Calculated properties

We ran r²SCAN+rVV10 with HSE06 band edges on ZnTe(110)/Cu3NbS4(110) and found that its valence-band edge of ZnTe above that of Cu3NbS4 is 0.521 eV and its conduction-band edge of ZnTe above that of Cu3NbS4 is -0.0234 eV.